Computed values

With optB88-vdW, we obtain for Cd5SeTe4 [R3m] (-1.2% biaxial strain in the (0001) plane) an electron band mass of 0.05 m_0.
Calculations on Sc2YGa3N6 [Pm] with PBEsol yield an electron band mass of 0.34 m_0.
With PBE, we obtain for MgZn4O5 [Cm] an electron band mass of 0.19 m_0.
Calculations on K2AgBr3 [P-3m1] with LDA yield an electron band mass of 0.32 m_0.
Calculations on ZrTi3O8 [P2/m] with GFN1-xTB (tight binding) yield an electron band mass of 1.59 m_0.
With PW91, we obtain for B12PbSn [P4/mmm] (at 3 GPa) (remark: doubtful) an electron band mass of 0.27 m_0.
With PBE, we obtain for InAl4P3As2 [R3m] (+1.6% biaxial strain in the (0001) plane) an electron band mass of 0.36 m_0.
With rVV10, we obtain for WMo3S8 [P-6m2] an electron band mass of 0.68 m_0.
Calculations on Al4PSb3 [Amm2] with PBEsol+D3 (remark: doubtful: the gap is so narrow that the bands may be inverted) yield an electron band mass of 0.12 m_0.
With PBE, we obtain for YAl3O6 [Pm] an electron band mass of 0.67 m_0.
Calculations on YSc2Ga2N5 [Imm2] (+1.6% uniaxial strain along [001]) with LDA yield an electron band mass of 0.30 m_0.
Calculations on GaAlAs2 [Cm] (-0.8% biaxial strain in the (100) plane) with PBEsol (remark: doubtful) yield an electron band mass of 0.10 m_0.
With r2SCAN+D3(BJ)-ATM, we obtain for TaIrO4 [P2_1/c] an electron band mass of 0.84 m_0.
With SCAN, we obtain for PbCO3 (lead(II) carbonate) [Pnma] an electron band mass of 0.84 m_0.
With PBEsol, we obtain for Cu2CdSiSe4 [I-4] (+1.5% uniaxial strain along [001], other dimensions held) an electron band mass of 0.06 m_0.
Calculations on TaMo2ReS8 [Imm2] with PBE+D3(BJ) yield an electron band mass of 0.76 m_0.
Calculations on Zn2GaAl3O8 [Cm] with SCAN yield an electron band mass of 0.33 m_0.
With r2SCAN, we obtain for GeSSe [P3m1] (remark: doubtful: the gap is so narrow that the bands may be inverted) an electron band mass of 0.28 m_0.
Calculations on ZrSi2O6 [C222] (at 4 GPa) with BLYP yield an electron band mass of 0.58 m_0.
Calculations on cotunnite-type tin(II) chloride [Pnma] with GLLB-SC (remark: doubtful) yield an electron band mass of 0.89 m_0.
Calculations on wurtzite gallium(III) nitride [P6_3mc] (-1.5% biaxial strain in the (0001) plane) with PBE yield an electron band mass of 0.16 m_0. As measured, unstrained GaN (wurtzite, P63mc) has an electron mass of 0.2 m_e (at band edge).
With r2SCAN, we obtain for Na2SrSiS4 [P-42c] an electron band mass of 0.50 m_0.
Calculations on Na3SbO4 [P-43n] with r2SCAN yield an electron band mass of 0.43 m_0.
With PBE, we obtain for Li3PS2Se2 [Fmm2] (-3% uniaxial strain along [001]) an electron band mass of 0.62 m_0.